{"compound": "SiCl4 on unpassivated amorphous Al2O3", "system": "0.90 intact molecules per nm²", "method": "RPBE-D3//r²SCAN+rVV10", "remark": "not checked against measurements; one small patch, and a learned potential made the glass; at best metastable, as a reacted form is lower in r2SCAN+rVV10", "ΔE_ads (negative means binding) [eV]": -0.53}